Within r2SCAN with semicore states, an O atom (bonded to 2 Ga and 1 Zn at 1.85 to 1.98 Å) in gallium zinc oxide (amorphous, 1 Ga per 1 Zn) (quenched sample no. 7, free of defects) (remark: such values missed their lab check; a learned potential made the glass) is found to have a NQCC C_Q for ¹⁷O of 5.69 MHz.

Within r2SCAN, an O atom (bonded to 1 In and 3 Zn; 3.18 Å from the defect) at an O vacancy (charge +2; the missing O was bonded to 1 In and 3 Zn; nearest metals Zn at 2.5 Å, In at 2.8 Å, Zn at 2.9 Å, Zn at 3.0 Å and Zn at 3.1 Å) in indium zinc oxide (amorphous, 1 In per 2 Zn) (remark: such values missed their lab check; a learned potential made the glass) is found to have a NQCC C_Q for ¹⁷O of 2.97 MHz and an EFG asymmetry parameter η of 0.70.

Within r2SCAN, an O atom (bonded to 3 In and 1 Ga; 2.56 Å from the defect) at an O vacancy with one H 2.3 Å away (charge -1; as H on metal; the missing O was bonded to 2 In and 2 Ga; the metals nearest to the vacant site are In at 1.8 Å, Ga at 2.2 Å, In at 2.4 Å, Ga at 2.4 Å and In at 2.8 Å) in amorphous indium gallium zinc oxide with an atomic ratio of In:Ga:Zn = 3:2:1 (remark: such values missed their lab check; a learned potential made the glass; metals trap two of the electrons, and in HSE06 such forms are almost never as stable as charge +1) is found to have a NQCC C_Q for ¹⁷O of 1.87 MHz and an EFG asymmetry parameter η of 0.64.

An O atom (bonded to 3 Ga; 3.29 Å from the defect) at an O vacancy holding one H (charge +1; as H on metal; the missing O was bonded to 3 Ga; nearest metals Ga at 1.6 Å, Ga at 1.9 Å, Ga at 2.3 Å, Ga at 3.2 Å and Ga at 3.6 Å) in amorphous Ga-Zn oxide (Ga:Zn = 5:1) was studied in LAK on r2SCAN geometries (remark: such values missed their lab check; a learned potential made the glass; includes a lasting rearrangement of the glass), where its NQCC C_Q for ¹⁷O equals 5.12 MHz.

An O atom (bonded to 2 In, 1 Ga and 1 Zn; 3.55 Å from the defect) at interstitial H (charge -1; as a hydroxyl; nearest metals In at 2.5 Å, In at 2.6 Å, In at 2.7 Å, In at 2.7 Å and In at 3.0 Å) in amorphous indium gallium zinc oxide with an atomic ratio of In:Ga:Zn = 10:1:1 was studied in r2SCAN (remark: such values missed their lab check; a learned potential made the glass; it may ionize in a larger cell; metals trap two of the electrons, and in HSE06 such forms are almost never as stable as charge +1; includes a lasting rearrangement of the glass), where its NQCC C_Q for ¹⁷O equals 2.17 MHz and its EFG asymmetry parameter η equals 0.76.

An O atom (bonded to 3 Ga; 3.73 Å from the defect) at an O vacancy holding one H (charge -1; as H on metal; the missing O was bonded to 1 In, 1 Ga and 1 Zn; nearest metals Zn at 2.2 Å, Ga at 2.2 Å, In at 2.5 Å, Ga at 2.8 Å and Zn at 3.1 Å) in amorphous indium gallium zinc oxide with an atomic ratio of In:Ga:Zn = 1:4:1 was studied in LAK on r2SCAN geometries (remark: such values missed their lab check; a learned potential made the glass; it may ionize in a larger cell; metals trap two of the electrons, and in HSE06 such forms are almost never as stable as charge +1), where its NQCC C_Q for ¹⁷O equals 4.05 MHz.

Within LAK on r2SCAN geometries, an O atom (neighbours Ga at 1.82 Å (which has 4 O), Zn at 2.02 Å (3 O), In at 2.31 Å (6 O), In at 2.42 Å (6 O); 3.15 Å from the defect) at an O vacancy holding one H (charge +1; as H on metal; the missing O was bonded to 3 In and 1 Zn; nearest metals In at 1.8 Å, Zn at 2.0 Å, In at 2.2 Å, Ga at 3.5 Å and Zn at 3.7 Å) in amorphous indium gallium zinc oxide with an atomic ratio of In:Ga:Zn = 2:1:2 (remark: such values missed their lab check; a learned potential made the glass; includes a lasting rearrangement of the glass) is found to have a NQCC C_Q for ¹⁷O of -2.54 MHz and an EFG asymmetry parameter η of 0.79.

An O atom (of a hydroxyl; neighbours Zn at 1.99 Å (which has 4 O), Zn at 2.01 Å (4 O), Zn at 2.03 Å (5 O); H at 0.985 Å; 0.99 Å from the defect) at interstitial H (charge +1; as a hydroxyl; nearest metals Zn at 2.4 Å, Zn at 2.4 Å, Zn at 2.4 Å, Ga at 2.6 Å and Zn at 2.8 Å) in gallium zinc oxide (amorphous, 1 Ga per 2 Zn) was studied in HSE06 on r2SCAN geometries (remark: such values missed their lab check; a learned potential made the glass; includes a lasting rearrangement of the glass), where its NQCC C_Q for ¹⁷O equals -5.23 MHz and its EFG asymmetry parameter η equals 0.29.